First-principles data

Within GW (G₀W₀@HSE06), Cl3 In1 K1 in R3 (+1% biaxial strain in (0001), no Poisson relaxation) is found to have a calculated E_g of 4.66 eV. Within DFT (PBEsol), Bi2 Ca1 Cd1 K2 in P-4m2 (remark: doubtful: the gap is so narrow that the bands may be inverted) is found to have an average electron effective mass of 0.04 m₀.